r2SCAN run on cubic yttria, F_O, net charge -1 e finished: Bader effective charge of an individual Y atom at a distance of 4.1 Å from the defect center = 2.20 e, Bader effective charge of an individual O atom at a distance of 4.1 Å from the defect center = -1.48 e